Simulation summary

Crystal  Case  Method  Remark  Result
amorphous In2O3  In atom (bonded to 5 O; 3.07 Å from the defect) at interstitial H (charge -1; as H on metal; nearest metals In at 1.7 Å, In at 2.0 Å, In at 3.0 Å, In at 3.1 Å and In at 3.1 Å)  LAK on r²SCAN geometries  such values missed their lab check, which had only other elements; a learned potential made the glass; usually not the lowest form at this charge; includes a lasting rearrangement of the glass; the sign means little, as η is near 1  C_Q(¹¹⁵In) -221 MHz
amorphous In-Ga oxide (In:Ga = 1:1)  In atom (bonded to 5 O; 3.15 Å from the defect) at an O vacancy holding two H (charge 0; as two H on metals; the missing O was bonded to 2 In and 1 Ga; nearest metals Ga at 1.9 Å, In at 2.1 Å, In at 2.2 Å, Ga at 3.6 Å and In at 3.7 Å)  r²SCAN  such values missed their lab check, which had only other elements; a learned potential made the glass  C_Q(¹¹⁵In) -233 MHz; electric-field-gradient (EFG) asymmetry η 0.58
non-crystalline In–Ga–Zn oxide with [In]:[Ga]:[Zn] = 2:1:1  In atom (bonded to 6 O at 2.14 to 2.34 Å), defect-free, quenched sample 6  HSE06 on r²SCAN geometries  such values missed their lab check, which had only other elements; a learned potential made the glass  C_Q(¹¹⁵In) 182 MHz
amorphous InGaZnO4 of low density (5.24 g/cm³)  In atom (bonded to 6 O; to 5 O without the defect; 2.65 Å from the defect) at interstitial H (charge -1; as a hydroxyl; nearest metals Zn at 2.5 Å, In at 2.7 Å, In at 2.9 Å, Zn at 3.0 Å and In at 3.4 Å)  r²SCAN  such values missed their lab check, which had only other elements; a learned potential made the glass; the structure isn't a minimum in HSE06; it may ionize in a larger cell; metals trap two of the electrons, and in HSE06 such forms are almost never as stable as charge +1  C_Q(¹¹⁵In) 335 MHz; electric-field-gradient (EFG) asymmetry η 0.53
non-crystalline In–Ga–Zn oxide with [In]:[Ga]:[Zn] = 4:1:1  In atom (bonded to 6 O; 3.57 Å from the defect) at interstitial H (charge +1; as a hydroxyl; nearest metals In at 2.6 Å, Zn at 2.6 Å, In at 2.7 Å, In at 2.8 Å and Ga at 3.2 Å)  r²SCAN  such values missed their lab check, which had only other elements; a learned potential made the glass  C_Q(¹¹⁵In) 217 MHz; electric-field-gradient (EFG) asymmetry η 0.15
amorphous In-Ga-Zn oxide (In:Ga:Zn = 2:2:1)  In atom (neighbours O at 2.02, 2.06, 2.15, 2.22 and 2.53 Å; nearest metal Ga at 2.98 Å; 3.55 Å from the defect) at interstitial H (charge +1; as a hydroxyl; nearest metals Ga at 2.3 Å, Ga at 2.5 Å, Zn at 2.6 Å, In at 2.7 Å and Zn at 3.2 Å)  LAK on r²SCAN geometries  such values missed their lab check, which had only other elements; a learned potential made the glass; the sign means little, as η is near 1  C_Q(¹¹⁵In) -370 MHz; electric-field-gradient (EFG) asymmetry η 0.87
amorphous In-Zn oxide (In:Zn = 2:1)  In atom (with a share of the trapped electrons; neighbours O at 2.03, 2.18, 2.18 and 2.39 Å; nearest metal In at 2.83 Å; 1.65 Å from the defect) at an O vacancy (charge 0; the missing O was bonded to 3 In; nearest metals In at 1.6 Å, In at 2.0 Å, In at 2.3 Å, In at 3.6 Å and In at 3.6 Å)  LAK on r²SCAN geometries  such values missed their lab check, which had only other elements; a learned potential made the glass; it may ionize in a larger cell  C_Q(¹¹⁵In) -239 MHz; electric-field-gradient (EFG) asymmetry η 0.56
non-crystalline In–Ga–Zn oxide with [In]:[Ga]:[Zn] = 5:1:6  In atom (bonded to 5 O; 3.37 Å from the defect) at an O vacancy (charge 0; the missing O was bonded to 3 In; nearest metals In at 1.3 Å, In at 2.2 Å, In at 3.0 Å, Zn at 3.3 Å and In at 3.3 Å)  r²SCAN  such values missed their lab check, which had only other elements; a learned potential made the glass; includes a lasting rearrangement of the glass; the sign means little, as η is near 1  C_Q(¹¹⁵In) -148 MHz; electric-field-gradient (EFG) asymmetry η 0.90
non-crystalline In–Ga–Zn oxide with [In]:[Ga]:[Zn] = 3:1:1  In atom (bonded to 6 O at 2.06 to 2.35 Å), defect-free, quenched sample 2  LAK on r²SCAN geometries  such values missed their lab check, which had only other elements; a learned potential made the glass  C_Q(¹¹⁵In) -257 MHz
non-crystalline In–Ga–Zn oxide with [In]:[Ga]:[Zn] = 5:1:3  In atom (bonded to 5 O; to 6 O without the defect; 2.42 Å from the defect) at an O vacancy (charge 0; the missing O was bonded to 2 In and 2 Zn; nearest metals Zn at 1.7 Å, Zn at 1.8 Å, In at 2.4 Å, In at 2.7 Å and Zn at 2.7 Å)  HSE06 on r²SCAN geometries  such values missed their lab check, which had only other elements; a learned potential made the glass  C_Q(¹¹⁵In) 242 MHz
amorphous In-Zn oxide (In:Zn = 1:1)  In atom (bonded to 6 O; 3.15 Å from the defect) at interstitial H (charge +1; as a hydroxyl; nearest metals In at 2.5 Å, In at 2.6 Å, In at 2.9 Å, In at 3.2 Å and Zn at 3.2 Å)  LAK on r²SCAN geometries  such values missed their lab check, which had only other elements; a learned potential made the glass; includes a lasting rearrangement of the glass  C_Q(¹¹⁵In) 235 MHz
amorphous oxide of In and Ga in the atomic ratio 3:1  In atom (bonded to 6 O at 2.08 to 2.24 Å), defect-free, quenched sample 3  r²SCAN  such values missed their lab check, which had only other elements; a learned potential made the glass  C_Q(¹¹⁵In) -184 MHz; electric-field-gradient (EFG) asymmetry η 0.83
amorphous In-Ga-Zn oxide (In:Ga:Zn = 4:2:3)  In atom (bonded to 5 O; 3.75 Å from the defect) at an O vacancy (charge +2; the missing O was bonded to 1 In, 1 Ga and 2 Zn; nearest metals Zn at 2.3 Å, Zn at 2.3 Å, Ga at 2.9 Å, Ga at 3.2 Å and In at 3.7 Å)  LAK on r²SCAN geometries  such values missed their lab check, which had only other elements; a learned potential made the glass; includes a lasting rearrangement of the glass; the sign means little, as η is near 1  C_Q(¹¹⁵In) 142 MHz